Simulation summary

Compound, Symmetry, Method, Result
Tl2MnPuCl8, P2/m, HSE06, sizes of the largest moments within atomic spheres (Mn) 4.41 μB; sizes of the largest moments within atomic spheres (Pu) 3.95 μB
Pt4Zn7Ga, P-1, r²SCAN, field gradient Vzz (Ga) -16.5 ×10²¹ V/m²; field gradient's asymmetry (Ga) 0.92; quadrupole coupling size (Ga) 68.3 MHz; highest NQR line (Ga) 38.7 MHz
CH6ClN2NaO2, Pmn21, r2SCAN+rVV10, nearest neighbours (O–H) 0.98 Å; nearest neighbours (N–H) 1.01 Å; nearest neighbours (C–O) 1.26 Å; nearest neighbours (H–Cl) 2.16 Å; nearest neighbours (Na–O) 2.31 Å
KGdMgSe3, Cmcm, HSE06, theoretical least direct gap 3.34 eV
Ni2Pt3, R-3m, r²SCAN, states at Fermi level with spin-orbit coupling 0.51 per eV per atom; cohesive energy with spin-orbit coupling 5.03 eV/atom
Sc3RhPdGa3Ge, P-6, r²SCAN, bulk modulus 116 GPa
Ba2PtAu2, C2/m, r²SCAN, theoretical band gap with spin-orbit coupling 0.00 eV
K2Th(BO3)2, R-3m, r²SCAN, formation energy -2.90 eV per atom
Ca4Ga2Al, R-3m, r²SCAN, absorption of a small sphere in water (400 to 700 nm) 24 μm²/μm³; absorption of a small sphere in water (700 to 1350 nm) 5.7 μm²/μm³
Nb2PtS5, C2/m, r²SCAN, wavelength (dip in reflectance) 740 nm; reflectance (dip in reflectance) 31 %
Pd3AuIn, Cmcm, r²SCAN, mean Bader basin volume (Pd) 16.3 Å³; mean Bader basin volume (Au) 19.5 Å³; mean Bader basin volume (In) 15.5 Å³
TiRh6Ga, P4/mmm, r²SCAN, reflectance (450 nm) 67 %; reflectance (550 nm) 67 %; reflectance (633 nm) 67 %; reflectance (650 nm) 67 %